Compound  Space group  Method  Result
Ga2Y5Ge  I4/mcm  r2SCAN meta-GGA  absolute value of eQV_zz/h at the germanium nucleus 11.5 MHz; position of the highest-frequency peak in the germanium NQR spectrum 1.92 MHz
GaNiTa4  P4/mcc  r2SCAN meta-GGA  Ga–Ga nearest-neighbor distance 2.47 angstrom; Ni–Ni nearest-neighbor distance 2.47 angstrom; closest Ta–Ni contact distance 2.60 angstrom